Calculated properties

formula  symmetry  system  method  isotropic Eliashberg Tc [K]  anisotropic Eliashberg Tc (r2SCAN, with any spin-orbit correction) [K]  electron-phonon interaction constant λ  logarithmic average phonon frequency ω_log in r2SCAN, including any spin-orbit correction [meV]  Sommerfeld constant from r2SCAN with any spin-orbit coupling correction included [mJ/(mol K²)]  defect-free London length λL calculated with r2SCAN, including the spin-orbit correction if any [nm]
Ga3GeTe2  R3m, #160  spin-orbit: if heavy  Eliashberg theory (on r2SCAN's linear response, with PBEsol's spin-orbit correction)  0.9  1.1  0.53  10.2  5.42  92